compound  symmetry  case  method  remark  result
AuAl2  Fm-3m  dissolved Cu, rich limits set by the pure elements or spontaneous vacancies, ignoring other compounds  optB86b-vdW on r2SCAN geometries  the same calculation in r2SCAN missed its lab check; this route is in doubt  equilibrium E_a for Al-vacancy-assisted diffusion from the ground-state site, Au-rich 1.96 eV; equilibrium activation energy Q for diffusion via Al vacancies in the Al-rich limit, measured from its lowest-energy site 4.03 eV
niobium trialuminide  I4/mmm  Rh dissolved, chemical potentials bounded by the elemental phases or spontaneous vacancy formation, competing compounds not considered  RPBE on r2SCAN geometries  the same calculation in r2SCAN missed its lab check  equilibrium E_a for Al-vacancy-assisted diffusion from the ground-state site, Nb-rich 3.39 eV; equilibrium activation energy Q for diffusion via Al vacancies in the Al-rich limit, measured from its lowest-energy site 5.49 eV